Relaxed structures from a DFT study of these cases:
- tetrakis(dimethylamido)hafnium adsorbed on a full inhibitor layer of octylphosphonic acid (bound by OctPO3H2 + OH* → PC8H18O3* + H2O; 4.1 per nm²) on amorphous SiO2 with 4.1 OH per nm²
- the reaction [C8H17O3P]H* + Hf(NMe2)4 → [C8H17O3P]Hf(NMe2)3* + HNMe2 (Hf(NMe2)4 = tetrakis(dimethylamido)hafnium) at a full inhibitor layer of octylphosphonic acid (bound by OctPO3H2 + OH* → PC8H18O3* + H2O; 4.1 per nm²) on amorphous SiO2 with 4.1 OH per nm²
- tetrakis(dimethylamido)hafnium adsorbed on a full inhibitor layer of octylphosphonic acid (bound by OctPO3H2 + OH* → PC8H18O3* + H2O; 4.1 per nm²), less one molecule per cell, on amorphous SiO2 with 4.1 OH per nm²
- the reaction [C8H17O3P]H* + Hf(NMe2)4 → [C8H17O3P]Hf(NMe2)3* + HNMe2 (Hf(NMe2)4 = tetrakis(dimethylamido)hafnium) at a full inhibitor layer of octylphosphonic acid (bound by OctPO3H2 + OH* → PC8H18O3* + H2O; 4.1 per nm²), less one molecule per cell, on amorphous SiO2 with 4.1 OH per nm²
- the reaction O-H* + Hf(NMe2)4 → O-Hf(NMe2)3* + HNMe2 (Hf(NMe2)4 = tetrakis(dimethylamido)hafnium) at a full inhibitor layer of octylphosphonic acid (bound by OctPO3H2 + OH* → PC8H18O3* + H2O; 4.1 per nm²), less one molecule per cell, on amorphous SiO2 with 4.1 OH per nm²

They can include metastable forms and reference structures, such as a clean host or a free molecule. Learned potentials proposed many of the starting structures, and made any amorphous part.

A slab (C40H97O70P5Si29), relaxed in r2SCAN+rVV10 with the first 34 atoms held:
241
Lattice="12.0481 0 0 -0.1842 12.0409 0 0 0 35" pbc="T T F"
H 6.495 8.504 6
H 1.397 2.37 6.221
H 5.891 4.253 6.189
H 11.44 11.547 6.236
O 0.269 11.591 6.618
O 0.771 2.226 6.933
O 8.161 3.645 7.092
H 10.633 4.226 7.212
Si 6.606 3.958 7.436
Si 6.571 8.685 7.449
Si 0.771 0.764 7.654
O 7.192 10.182 7.743
H 2.94 4.14 7.884
Si 9.444 3.98 8.027
O 5.941 2.668 8.147
O 7.549 7.546 8.092
O 5.076 8.57 8.086
O 2.237 0.405 8.21
O 6.488 5.182 8.481
O 9.145 0.083 8.704
O 11.695 0.874 8.784
O 9.067 5.368 8.81
O 3.884 10.753 8.875
O 9.703 2.679 8.951
Si 7.654 6.183 8.968
Si 7.948 10.878 9.001
Si 3.326 0.06 9.346
Si 10.2 1.178 9.301
Si 4.285 9.267 9.312
O 8.806 9.659 9.647
O 2.968 8.441 9.835
O 6.863 11.426 10.101
O 5.329 9.28 10.562
O 2.308 11.819 10.685
Si 3.001 4.292 9.324
O 2.963 5.884 9.477
O 4.471 1.169 9.665
Si 5.362 2.526 9.683
O 4.378 3.76 9.979
O 1.794 3.549 10.113
O 7.334 6.431 10.544
Si 2.83 7.025 10.58
O 10.281 1.082 10.909
O 6.476 2.648 10.889
Si 9.211 9.46 11.2
O 1.378 6.84 11.28
O 10.72 9.958 11.39
O 11.698 3.254 11.474
Si 1.266 3.304 11.626
O 4.125 7.023 11.571
O 8.99 7.967 11.749
Si 7.106 11.454 11.703
O 8.994 3.17 11.768
Si 10.417 2.373 11.892
Si 4.942 8.401 11.909
Si 7.643 7.082 11.993
Si 2 0.308 12.122
O 7.816 0.86 12.15
Si 7.566 2.455 12.088
O 8.247 10.401 12.084
O 1.947 1.936 12.21
O 0.312 11.834 12.254
O 6.387 8.01 12.508
O 1.628 4.588 12.565
Si 1.096 6.117 12.711
Si 11.441 10.6 12.678
O 5.848 11.09 12.662
O 3.894 9.219 12.845
O 7.889 6.057 13.204
O 11.602 6.143 13.249
O 0.254 9.361 13.257
O 2.699 11.607 13.27
O 10.705 1.893 13.396
O 7.255 2.808 13.671
O 1.856 7.138 13.739
O 10.375 11.264 13.702
Si 3.277 10.243 13.939
Si 1.067 8.45 14.318
Si 5.88 11.161 14.292
Si 10.399 0.68 14.414
O 4.049 4.702 14.462
O 6.26 0.646 14.671
Si 11.052 6.563 14.739
H 3.144 4.445 14.767
Si 7.891 6.348 14.838
O 9.522 6.951 14.784
O 7.088 10.179 14.805
O 8.857 0.918 14.88
Si 7.45 1.708 14.869
O 6.178 5.876 14.906
O 2.199 9.462 14.881
O 4.5 10.64 14.916
H 9.847 9.359 15.068
O -0.064 7.811 15.298
H 3.924 7.515 15.422
O 1.538 4.18 15.492
P 4.907 5.372 15.591
O 7.409 7.829 15.586
O 11.409 0.656 15.661
O 11.301 5.319 15.774
H 9.272 10.856 15.769
O 8.307 5.144 15.92
P 7.7 9.291 15.93
C 9.397 9.79 15.959
H 11.605 1.505 16.101
C 3.961 6.764 16.215
H 2.937 6.394 16.337
O 7.226 2.247 16.408
P 0.394 4.416 16.394
O 5.166 4.397 16.726
O 11.65 3.118 16.791
H 11.302 9.952 16.815
H 4.892 2.808 17.084
H 10.705 3.361 17.167
C 10.31 9.67 17.177
H 5.477 7.794 17.33
H 3.101 8.996 17.254
O 6.997 9.581 17.266
O 4.963 1.861 17.397
H 6.768 10.588 17.402
O 6.426 11.977 17.364
P 6.453 1.406 17.535
H 6.336 4.677 17.535
P 8.552 4.953 17.454
C 4.491 7.366 17.515
H 10.399 8.643 17.527
O 9.42 3.766 17.711
H 1.127 6.246 17.727
H 10.232 6.6 17.701
H 2.847 4.392 17.873
C 0.858 5.205 17.939
H 9.68 11.586 17.901
H 8.622 7.272 18.004
O 7.153 4.897 18.136
C 3.566 8.451 18.081
H 0.679 11.188 18.076
C 9.275 6.414 18.191
H 4.636 6.57 18.253
H 4.845 10.15 18.336
C 9.922 10.601 18.315
C 2.021 4.454 18.588
H -0.022 5.222 18.592
H 2.744 7.975 18.63
H 0.013 0.566 18.652
H 9.123 1.63 18.67
H 1.715 3.422 18.787
H 9.007 10.238 18.797
H 3.115 0.165 18.995
C 4.28 9.469 18.976
C 0.171 11.608 18.951
C 7.037 1.928 19.133
H 6.95 3.014 19.177
C 11.026 10.75 19.356
C 8.45 1.484 19.517
H 4.507 4.338 19.52
H 3.529 10.089 19.475
H 2.241 1.552 19.589
H 5.845 8.102 19.573
H 11.395 9.759 19.639
H 2.733 6.16 19.683
C 9.483 6.227 19.699
H 8.449 0.417 19.756
H 6.296 1.52 19.83
H 11.23 7.465 19.774
C 2.558 0.54 19.859
C 2.533 5.099 19.87
H 10.018 5.289 19.877
H 6.728 10.398 19.857
C 5.219 8.881 20.024
H 11.028 2.077 20.13
H 9.736 8.322 20.097
C 1.148 11.718 20.113
H 8.51 6.129 20.195
C 10.267 7.384 20.297
H 10.598 11.178 20.269
H 8.867 3.363 20.437
C 3.813 4.436 20.365
H 1.472 10.708 20.403
H 1.76 5.065 20.649
C 8.968 2.302 20.694
H 3.595 3.413 20.696
C 6.142 9.919 20.652
H 4.635 8.387 20.812
H 4.364 1.173 20.911
H 0.798 0.076 20.986
C 10.421 2.016 21.044
H 6.483 4.505 21.048
C 3.457 0.591 21.087
H 4.696 6.231 21.127
H 5.552 10.72 21.113
H 7.638 8.494 21.234
H 10.519 0.986 21.409
H 3.573 11.624 21.386
C 4.503 5.211 21.478
H 8.704 10.752 21.452
H 8.332 2.138 21.573
H 1.008 2.68 21.551
H 10.913 4 21.705
C 7.088 9.328 21.689
C 10.524 7.265 21.792
H 0.336 8.343 21.789
H 2.932 1.038 21.936
C 5.821 4.59 21.919
H 10.988 6.295 22.013
H 10.969 9.346 22.035
C 10.988 2.973 22.084
C 8.072 10.347 22.247
H 5.65 3.564 22.273
H 3.831 5.307 22.34
H 9.568 7.274 22.331
C 11.417 8.385 22.309
C 0.387 2.681 22.458
H 6.502 8.892 22.506
H 8.546 4.764 22.554
H 6.665 6.421 22.648
H 7.547 11.187 22.708
H 0.455 1.666 22.871
H 10.368 2.943 22.989
H 0.978 4.672 23.018
C 6.523 5.394 23.006
H 8.729 9.908 23.001
H -0.013 11.058 23.015
H 3.052 3.221 23.081
C 7.867 4.805 23.408
C 0.964 3.67 23.464
H 7.753 3.784 23.783
C 11.654 8.335 23.812
H 1.541 9.274 23.819
C 2.364 3.29 23.927
H 5.869 5.466 23.882
H -0.006 7.346 24.08
C 0.079 10.833 24.079
H 8.353 5.394 24.189
H 0.293 3.734 24.328
H 10.694 8.438 24.333
C 0.571 9.409 24.313
H 2.357 2.316 24.423
H 11.147 10.99 24.538
H 0.768 11.563 24.508
H 2.772 4.02 24.628
H 0.749 9.258 25.382

A slab (C40H97O70P5Si29), relaxed in r2SCAN+rVV10 with the first 34 atoms held:
241
Lattice="12.0481 0 0 -0.1842 12.0409 0 0 0 35" pbc="T T F"
H 6.495 8.504 6
H 1.397 2.37 6.221
H 5.891 4.253 6.189
H 11.44 11.547 6.236
O 0.269 11.591 6.618
O 0.771 2.226 6.933
O 8.161 3.645 7.092
H 10.633 4.226 7.212
Si 6.606 3.958 7.436
Si 6.571 8.685 7.449
Si 0.771 0.764 7.654
O 7.192 10.182 7.743
H 2.94 4.14 7.884
Si 9.444 3.98 8.027
O 5.941 2.668 8.147
O 7.549 7.546 8.092
O 5.076 8.57 8.086
O 2.237 0.405 8.21
O 6.488 5.182 8.481
O 9.145 0.083 8.704
O 11.695 0.874 8.784
O 9.067 5.368 8.81
O 3.884 10.753 8.875
O 9.703 2.679 8.951
Si 7.654 6.183 8.968
Si 7.948 10.878 9.001
Si 3.326 0.06 9.346
Si 10.2 1.178 9.301
Si 4.285 9.267 9.312
O 8.806 9.659 9.647
O 2.968 8.441 9.835
O 6.863 11.426 10.101
O 5.329 9.28 10.562
O 2.308 11.819 10.685
Si 3.009 4.278 9.32
O 3.023 5.878 9.43
O 4.477 1.165 9.664
Si 5.37 2.521 9.684
O 4.377 3.748 9.989
O 1.794 3.56 10.121
Si 2.841 7.006 10.534
O 7.366 6.431 10.558
O 10.28 1.065 10.907
O 6.496 2.665 10.871
O 1.377 6.785 11.182
Si 9.2 9.491 11.21
O 10.692 10.022 11.432
O 11.719 3.203 11.52
Si 1.286 3.274 11.638
O 4.121 6.992 11.566
O 9.003 7.999 11.749
Si 7.084 11.471 11.699
O 9.019 3.163 11.767
Si 10.421 2.334 11.918
Si 4.94 8.394 11.895
Si 7.68 7.089 12.02
Si 1.992 0.28 12.132
O 7.802 0.873 12.139
Si 7.578 2.472 12.079
O 8.214 10.412 12.09
O 1.976 1.911 12.212
O 0.292 11.839 12.302
O 6.364 7.972 12.492
O 1.652 4.569 12.568
Si 1.075 6.089 12.615
O 5.788 11.132 12.614
Si 11.421 10.605 12.744
O 3.879 9.179 12.832
H 4.674 5.537 12.902
O 11.569 6.13 13.085
O 7.972 6.155 13.271
O 0.238 9.347 13.268
O 2.673 11.545 13.272
O 10.666 1.822 13.418
O 4.89 4.746 13.425
O 1.822 7.109 13.649
O 7.274 2.837 13.656
O 10.396 11.209 13.85
Si 3.252 10.183 13.943
Si 5.814 11.242 14.241
Si 1.03 8.388 14.296
Si 10.315 0.656 14.483
O 6.107 0.743 14.594
Si 11.222 6.282 14.683
O 7.131 10.394 14.731
O 8.741 0.853 14.816
Si 7.374 1.71 14.837
O 2.189 9.37 14.875
O 4.491 10.609 14.888
P 5.2 4.954 14.962
O 9.677 6.284 14.988
Si 8.025 6.37 14.972
H 4.381 7.203 14.952
O 7.551 7.999 15.03
O 6.692 5.374 15.138
O -0.111 7.682 15.228
O 11.959 5.005 15.365
H 3.166 6.005 15.436
C 4.207 6.314 15.571
H 9.844 9.598 15.639
O 4.997 3.692 15.713
O 11.225 0.747 15.8
P 7.528 9.325 15.783
H 11.356 1.602 16.25
O 7.219 2.163 16.408
C 9.114 9.816 16.423
H 9.042 10.907 16.496
H 4.787 2.463 16.81
O 1.794 4.046 16.788
P 0.388 4.447 16.788
O 8.103 6.361 16.777
O 6.436 9.303 16.88
C 4.497 6.584 17.046
H 3.726 8.601 17.032
O 11.431 3.264 17.086
H 6.254 4.224 17.161
H 5.553 6.832 17.174
H 6.273 10.262 17.181
O 6.428 11.831 17.233
H 10.488 3.602 17.271
P 6.463 1.253 17.487
O 4.98 1.739 17.466
H 0.548 6.656 17.484
O 9.126 4.161 17.576
H 4.315 5.659 17.594
H 2.605 7.398 17.655
C 3.66 7.702 17.652
H 9.649 8.158 17.712
P 8.108 5.219 17.82
H 10.971 6.057 17.751
C 9.568 9.246 17.774
C -0.018 5.808 17.884
H 10.584 9.626 17.93
O 6.649 4.618 17.966
H 7.757 9.085 18.939
H 8.411 10.704 18.863
H 8.26 1.546 18.965
H 5.098 8.508 19.034
C 8.694 9.649 18.961
C 7.177 1.666 19.068
C 4.107 8.037 19.078
H 6.984 2.72 19.265
C 0.322 5.627 19.361
C 8.304 6.015 19.415
H 9.289 6.494 19.411
H 1.272 5.091 19.462
H 7.555 6.811 19.496
H 1.242 7.548 19.545
H 3.432 8.791 19.502
H 4.927 6.125 19.646
H 11.565 7.57 19.775
H 11.607 5.012 19.85
H 6.655 11.769 19.942
H 3.221 6.289 19.981
C 4.174 6.832 20.011
C 0.419 6.998 20.017
C 6.61 0.772 20.175
H 5.519 0.855 20.186
H 9.879 8.452 20.303
C 9.381 9.428 20.303
H 8.894 4.204 20.41
H 10.18 10.169 20.435
H 7.194 4.596 20.588
C 8.197 5.033 20.578
H 9.081 0.242 21.088
H 9.101 1.986 21.185
H 7.691 8.664 21.378
C 0.623 7.009 21.522
C 4.503 7.191 21.454
H 5.446 7.756 21.486
H 1.718 8.846 21.548
C 8.431 9.466 21.491
H 7.859 10.4 21.493
C 7.158 1.113 21.559
C 8.682 1.09 21.658
H -0.011 9.056 21.722
H 1.491 6.392 21.788
H 6.793 2.099 21.87
H 5.389 5.3 21.948
C 8.485 5.656 21.94
H 9.492 6.091 21.933
H 3.737 7.867 21.857
H 11.808 6.552 22.024
C 0.832 8.428 22.038
H 7.789 6.483 22.128
H 6.742 0.396 22.276
H 3.682 5.4 22.314
C 4.62 5.967 22.354
H 11.152 0.415 22.495
H 2.755 10.527 22.59
H 9.033 3.78 22.81
H 9.776 8.406 22.793
C 9.149 9.307 22.824
H 11.01 2.112 22.905
H 7.346 4.206 23.023
C 8.362 4.616 23.047
H 9.842 10.146 22.969
C 9.177 0.999 23.096
C 10.693 1.106 23.212
H 8.845 0.046 23.528
C 0.972 8.516 23.549
H 8.695 1.781 23.693
C 2.639 10.447 23.673
H 0.489 10.603 23.67
C 4.952 6.313 23.798
H 5.892 6.868 23.858
H 1.766 7.835 23.885
H 7.564 8.332 23.884
H 0.044 8.151 24.004
C 8.202 9.213 24.013
H 3.423 9.78 24.041
H 7.525 10.076 24.011
C 1.258 9.926 24.057
H 2.82 11.439 24.093
H 10.783 4.728 24.241
H 10.361 6.424 24.159
H 4.174 6.941 24.241
H 5.056 5.42 24.417
C 8.672 5.101 24.458
H 0.279 0.839 24.58
C 11.234 0.81 24.609
C 10.129 5.491 24.686
H 8.021 5.945 24.717
H 10.783 11.824 24.882
H 1.157 9.945 25.148
H 8.418 4.298 25.16
H 9.64 8.295 25.346
C 8.935 9.13 25.344
H 10.975 2.801 25.421
H 9.508 10.041 25.533
C 10.733 1.768 25.681
H 9.65 1.703 25.809
H 0.134 6.957 25.942
H 0.541 5.244 25.991
C 10.468 5.643 26.164
H 8.247 8.988 26.18
C 11.925 6.005 26.41
H 11.191 1.553 26.648
H 9.815 6.403 26.608
H 10.228 4.705 26.677
H 0.096 6.09 27.476

A slab (C48H121HfN4O70P5Si29), relaxed in r2SCAN+rVV10 with the first 34 atoms held:
278
Lattice="12.0481 0 0 -0.1842 12.0409 0 0 0 37.5" pbc="T T F"
H 6.495 8.504 6
H 1.397 2.37 6.221
H 5.891 4.253 6.189
H 11.44 11.547 6.236
O 0.269 11.591 6.618
O 0.771 2.226 6.933
O 8.161 3.645 7.092
H 10.633 4.226 7.212
Si 6.606 3.958 7.436
Si 6.571 8.685 7.449
Si 0.771 0.764 7.654
O 7.192 10.182 7.743
H 2.94 4.14 7.884
Si 9.444 3.98 8.027
O 5.941 2.668 8.148
O 7.549 7.546 8.092
O 5.076 8.57 8.086
O 2.237 0.405 8.21
O 6.488 5.182 8.481
O 9.145 0.083 8.704
O 11.695 0.874 8.784
O 9.067 5.368 8.81
O 3.884 10.753 8.875
O 9.703 2.679 8.951
Si 7.654 6.183 8.968
Si 7.948 10.878 9.001
Si 3.326 0.06 9.347
Si 10.2 1.178 9.301
Si 4.285 9.267 9.312
O 8.806 9.659 9.647
O 2.968 8.441 9.835
O 6.863 11.426 10.101
O 5.329 9.28 10.562
O 2.308 11.819 10.685
Si 2.987 4.297 9.321
O 3.018 5.896 9.44
O 4.482 1.16 9.662
Si 5.361 2.525 9.687
O 4.344 3.736 9.989
O 1.736 3.647 10.119
Si 2.819 7.016 10.55
O 7.362 6.422 10.551
O 10.258 1.051 10.913
O 6.481 2.68 10.886
O 1.355 6.804 11.207
Si 9.188 9.513 11.228
O 10.644 10.103 11.525
O 11.695 3.15 11.557
Si 1.251 3.305 11.632
O 4.11 6.998 11.576
O 9.006 8.001 11.736
Si 7.069 11.485 11.695
O 9.017 3.146 11.793
Si 4.956 8.388 11.894
Si 10.401 2.281 11.977
Si 7.692 7.08 11.997
Si 1.984 0.32 12.103
O 2.031 1.952 12.111
Si 7.567 2.479 12.096
O 8.164 10.397 12.104
O 7.783 0.879 12.157
O 0.273 11.934 12.327
O 6.382 7.955 12.49
O 1.539 4.602 12.594
O 5.753 11.165 12.586
Si 1.013 6.139 12.654
O 3.92 9.177 12.846
Si 11.416 10.695 12.817
H 4.442 5.656 12.908
O 7.966 6.094 13.229
O 11.516 6.247 13.166
O 0.308 9.438 13.225
O 2.7 11.544 13.176
O 10.612 1.8 13.491
O 4.517 4.896 13.514
O 7.263 2.859 13.676
O 1.798 7.153 13.663
Si 3.27 10.221 13.902
O 10.481 11.264 14.019
Si 5.787 11.283 14.206
H 1.016 1.955 14.28
Si 1.063 8.479 14.279
O 6.089 0.777 14.572
H 2.392 3.036 14.601
Si 10.331 0.716 14.691
Si 11.02 6.659 14.681
O 7.059 10.373 14.716
O 9.507 7.109 14.776
O 8.703 0.85 14.886
Si 7.362 1.725 14.855
Si 7.933 6.46 14.882
O 2.242 9.413 14.863
O 4.466 10.685 14.872
C 1.475 2.614 15.033
P 4.98 5.191 14.992
O 6.447 5.637 14.999
H 4.235 7.443 15.124
H 3.372 0.995 15.226
H 0.777 3.43 15.19
O -0.086 7.884 15.256
O 7.21 7.949 15.284
H 1.74 12.016 15.343
O 11.319 5.358 15.625
H 2.977 6.269 15.567
C 4.029 6.528 15.691
O 4.869 3.927 15.789
C 2.541 0.713 15.884
P 7.255 9.35 15.866
H 9.588 9.512 15.956
O 11.053 0.947 16.077
N 1.748 1.874 16.234
O 7.1 2.2 16.417
O 8.385 5.781 16.396
H 4.587 2.578 16.635
C 8.783 9.777 16.648
H 11.436 10.683 16.733
H 8.752 10.871 16.71
H 2.967 0.222 16.756
O 1.539 5.101 16.836
H 1.023 10.001 16.786
H 6.002 4.235 16.887
O 6.072 9.454 16.854
P 0.083 5.127 16.972
H 5.96 10.428 17.139
O 4.747 1.797 17.234
C 4.328 6.706 17.179
H 5.389 6.931 17.33
H 3.629 8.74 17.281
O 6.255 11.925 17.26
P 6.216 1.349 17.44
C 0.211 10.417 17.397
O 11.509 3.74 17.451
H 10.476 3.794 17.526
Hf 0.388 1.464 17.687
O 6.533 4.533 17.692
P 8.033 4.941 17.657
H 4.125 5.754 17.674
H 0.055 7.305 17.729
H 2.433 7.533 17.741
O 9.014 3.817 17.792
C 3.494 7.803 17.827
H 10.511 6.609 17.894
H 9.074 8.065 17.912
C 8.995 9.147 18.028
C 11.569 6.414 18.078
H -0.114 9.602 18.065
N 0.678 11.561 18.149
H 9.705 1.969 18.25
H 2.661 3.523 18.26
H 9.976 9.478 18.374
H 2.559 10.633 18.355
H 9.718 11.68 18.356
N 10.366 1.59 18.929
H 7.513 6.886 18.938
H 7.062 8.865 18.961
H 7.597 10.514 18.95
C 1.793 11.136 18.968
C 6.572 1.787 19.141
C 8.087 5.976 19.124
C 7.95 9.487 19.091
C 9.943 0.229 19.268
H 7.648 1.771 19.318
N 1.456 2.181 19.34
H 6.217 2.805 19.304
C 2.505 3.178 19.28
H 9.123 6.27 19.297
C 3.853 8 19.3
H 4.896 8.338 19.378
H 2.264 11.983 19.461
C 11.854 6.183 19.564
H 4.767 0.772 19.738
H 3.461 2.777 19.666
H 0.724 5.602 19.691
H 3.243 8.808 19.719
H 1.48 10.407 19.736
H 8.963 0.209 19.756
H 4.363 5.965 19.822
H 10.901 3.371 19.922
H 2.268 4.053 19.909
H 2.664 6.33 19.923
H 6.025 11.829 19.87
H 10.498 11.818 19.931
C 5.819 0.795 20.043
H 11.052 5.579 20.002
H 0.831 8.023 19.952
H 11.14 8.164 19.964
C 10.32 2.47 20.109
C 3.657 6.742 20.138
H 7.608 4.163 20.236
C -0.083 7.518 20.289
H 9.293 2.748 20.357
C 7.541 5.246 20.367
H 6.476 5.472 20.477
C 8.467 9.315 20.513
H 9.064 8.398 20.583
C 1.308 1.738 20.704
H 0.613 0.896 20.78
H 9.154 10.13 20.765
H 10.753 1.95 20.961
H 2.271 1.397 21.125
H 0.951 2.539 21.379
H 6.768 8.326 21.357
H 6.635 10.068 21.372
C 5.901 1.113 21.533
C 7.343 9.244 21.536
H 7.88 0.268 21.647
H 9.323 5.23 21.556
C 8.3 5.622 21.632
C 3.791 6.956 21.638
H 5.426 2.081 21.737
H 8.399 6.71 21.699
H 7.85 2.014 21.766
C -0.099 7.45 21.808
H 4.777 7.379 21.87
H 3.06 7.707 21.969
H 11.124 9.418 22.011
H 5.304 0.365 22.069
C 7.322 1.107 22.085
H 4.354 4.94 22.126
H 11.048 6.921 22.144
H 0.825 9.369 22.075
H 2.631 5.222 22.156
H 0.755 6.864 22.172
C 3.593 5.67 22.432
C -0.077 8.847 22.416
H 7.451 4.034 22.823
C 7.661 5.108 22.913
C 7.823 9.268 22.981
H 0.646 11.477 23.033
H 6.687 5.594 23.054
H 8.679 8.589 23.097
H 8.206 10.269 23.222
H 9.526 0.69 23.42
C 7.404 0.991 23.602
H 6.443 7.835 23.764
H 5.836 9.475 23.783
H 7.023 0.006 23.903
C 3.648 5.878 23.939
C 11.896 8.874 23.937
H 9.483 4.792 24.003
C 6.734 8.872 23.969
C 8.831 1.177 24.118
H 6.736 1.726 24.066
H 9.083 2.245 24.095
C 8.544 5.347 24.132
H 10.64 10.599 24.148
C 0.623 11.307 24.111
H 4.609 6.3 24.245
H 8.826 6.406 24.168
H 2.869 6.573 24.264
H 11.098 8.197 24.267
H 0.78 8.477 24.359
H 1.624 10.988 24.416
H 3.508 4.94 24.48
C 11.625 10.268 24.499
H 0.604 0.227 24.589
H 7.417 3.952 25.304
C 7.889 4.932 25.445
C 7.161 9.01 25.423
C 9.079 0.614 25.516
H 8.85 11.562 25.465
H 8.105 8.489 25.601
H 11.555 10.213 25.59
H 7.076 5.629 25.683
H 7.307 10.058 25.693
H 10.102 0.856 25.821
H 6.415 8.594 26.104
H 10.074 6.601 26.162
H 7.075 0.804 26.339
H 9.644 4.123 26.378
C 8.098 1.105 26.573
C 8.86 4.85 26.621
H 8.114 2.193 26.653
C 9.502 6.181 26.992
H 8.742 6.913 27.276
H 8.334 4.451 27.494
H 8.344 0.697 27.555
H 10.185 6.068 27.836
